Computed values

gaseous MoCpH(CO) (name: carbonyl(cyclopentadienyl)hydridomolybdenum) was studied in PBE0-D3(BJ)//ωB97X-D3(BJ), where its E(triplet) − E(singlet) equals 0.14 eV and its quintet-state electronic energy relative to the singlet state equals 0.13 eV.
Within B2GP-PLYP-D3(BJ)//ωB97X-D3(BJ), gaseous Ir(OH)2⁺ (singlet, cation of: dihydroxoiridium) is found to have an E(triplet) − E(singlet) of 0.41 eV and a quintet-state electronic energy relative to the singlet state of 0.81 eV.
gaseous Ir(PMe3)⁻ (singlet, anion of: (trimethylphosphine)iridium) was studied in ωB97M-V//ωB97X-D3(BJ) (remark: a ground state's spin is unsure; more diffuse functions might bind the anion more; the ion is at best metastable), where its E(triplet) − E(singlet) equals 0.02 eV.
gaseous SbCl2⁻ (singlet, anion of: antimony dichloride) was studied in r2SCAN-D4//ωB97X-D3(BJ) (remark: a ground state's spin is unsure), where its E(triplet) − E(singlet) equals -0.10 eV.